{"compound": "orthorhombic CuYZn2", "space_group": "Cmcm", "method": "DFT (r2SCAN)", "Vzz at the Zn nucleus [×10²¹ V/m²]": -2.89, "EFG asymmetry (Zn)": 0.96, "abs(CQ) for Zn [MHz]": 8.52, "max. NQR freq. (Zn) [MHz]": 2.27}
{"compound": "rhombohedral F6LiTa", "space_group": "R-3", "method": "DFT (r2SCAN)", "Vzz at the Li nucleus [×10²¹ V/m²]": -0.006, "EFG asymmetry (Li)": 0.00, "abs(CQ) for Li [MHz]": 0.0059, "max. NQR freq. (Li) [MHz]": 0.0029, "Vzz at the Ta nucleus [×10²¹ V/m²]": -0.70, "EFG asymmetry (Ta)": 0.00}
{"compound": "Cs2BeHfTe4", "space_group": "Fddd", "method": "r2SCAN+rVV10", "Vzz at the Cs nucleus [×10²¹ V/m²]": 4.16, "EFG asymmetry (Cs)": 0.67, "abs(CQ) for Cs [MHz]": 0.345, "max. NQR freq. (Cs) [MHz]": 0.070, "Vzz at the Be nucleus [×10²¹ V/m²]": -0.066, "EFG asymmetry (Be)": 0.19}
{"compound": "monoclinic AuFe2Ni6", "space_group": "C2/m", "method": "DFT (r2SCAN)", "Vzz at the Fe nucleus [×10²¹ V/m²]": 0.98, "EFG asymmetry (Fe)": 0.64}
{"compound": "tetragonal CCeCr2Si2", "space_group": "P4/mmm", "method": "DFT (r2SCAN)", "Vzz at the Cr nucleus [×10²¹ V/m²]": -4.81, "EFG asymmetry (Cr)": 0.20, "abs(CQ) for Cr [MHz]": 17.5, "max. NQR freq. (Cr) [MHz]": 8.79, "Vzz at the Si nucleus [×10²¹ V/m²]": 1.93, "EFG asymmetry (Si)": 0.00}
{"compound": "orthorhombic PSZr", "space_group": "Immm", "method": "DFT (r2SCAN)", "Vzz at the Zr nucleus [×10²¹ V/m²]": -1.90, "EFG asymmetry (Zr)": 0.32, "abs(CQ) for Zr [MHz]": 8.07, "max. NQR freq. (Zr) [MHz]": 2.38, "Vzz at the P nucleus [×10²¹ V/m²]": 7.88, "EFG asymmetry (P)": 0.44}
{"compound": "triclinic CoK4P2S8", "space_group": "P-1", "method": "r2SCAN+rVV10", "Vzz at the Co nucleus [×10²¹ V/m²]": 9.80, "EFG asymmetry (Co)": 0.43, "abs(CQ) for Co [MHz]": 99.5, "max. NQR freq. (Co) [MHz]": 20.9, "Vzz at the P nucleus [×10²¹ V/m²]": -2.09, "EFG asymmetry (P)": 0.94}
{"compound": "MnPtZn4", "space_group": "Cmmm", "method": "DFT (r2SCAN)", "Vzz at the Mn nucleus [×10²¹ V/m²]": 4.86, "EFG asymmetry (Mn)": 0.02, "abs(CQ) for Mn [MHz]": 38.7, "max. NQR freq. (Mn) [MHz]": 11.6}
{"compound": "orthorhombic CrMo5Nb6", "space_group": "Immm", "method": "DFT (r2SCAN)", "Vzz at the Cr nucleus [×10²¹ V/m²]": 0.43, "EFG asymmetry (Cr)": 0.08, "abs(CQ) for Cr [MHz]": 1.55, "max. NQR freq. (Cr) [MHz]": 0.778}
{"compound": "Ba3Ge2Bi", "space_group": "Pmc21", "method": "DFT (r2SCAN)", "Vzz at the Bi nucleus [×10²¹ V/m²]": 64.7, "EFG asymmetry (Bi)": 0.18, "abs(CQ) for Bi [MHz]": 660, "max. NQR freq. (Bi) [MHz]": 110}
{"compound": "BaZrO3", "space_group": "Imma", "method": "DFT (r2SCAN)", "Vzz at the Ba nucleus [×10²¹ V/m²]": -0.157, "EFG asymmetry (Ba)": 0.52, "abs(CQ) for Ba [MHz]": 0.893, "max. NQR freq. (Ba) [MHz]": 0.466, "Vzz at the Zr nucleus [×10²¹ V/m²]": 0.032, "EFG asymmetry (Zr)": 0.68}
{"compound": "monoclinic Cu2K2Se4U", "space_group": "C2/m", "method": "r2SCAN+rVV10", "Vzz at the K nucleus [×10²¹ V/m²]": -0.85, "EFG asymmetry (K)": 0.19, "abs(CQ) for K [MHz]": 1.24, "max. NQR freq. (K) [MHz]": 0.623, "Vzz at the Cu nucleus [×10²¹ V/m²]": 1.27, "EFG asymmetry (Cu)": 0.88}